- gaseous Mo(OMe)3⁻, triplet, anion of: trimethoxomolybdenum: B2GP-PLYP-D3(BJ)//ωB97X-D3(BJ) electronic energy of the S = 2 state relative to the S = 1 state 0.25 eV
- bare Co(0001) surface, C atom (bonded to 3 H and Si; one of 3 alike) of intact adsorbed SiMe3(NMe2), adsorption density 1.19 nm⁻²: r²SCAN ΔSCF on r²SCAN+rVV10 geometries (remark: its lab check passed, but had no case like this; the hole is probably overscreened in this small cell) C 1s XPS peak position on a Fermi-referenced binding-energy scale calibrated with one measured line 284.06 eV